Calculations on Li3MnFeO6 [C2, No. 5] with r2SCAN+U yield an avg. spin mag. moment per Mn (own + induced) of 3 μB and an avg. spin mag. moment per Fe (own + induced) of 3 μB.

With r2SCAN+U, we obtain for Na3Ni2CoO6 [C2/m, No. 12] an avg. spin mag. moment per Ni (own + induced) of 1.5 μB and an avg. spin mag. moment per Co (own + induced) of 1 μB.

Calculations on Li2FeSnO4 [C2/c, No. 15] with r2SCAN+U yield an avg. spin mag. moment per Fe (own + induced) of 4 μB.

Calculations on BaCuO2 [Cmcm] with r²SCAN yield an avg. spin mag. moment per Cu (own + induced) of 0.57 μB.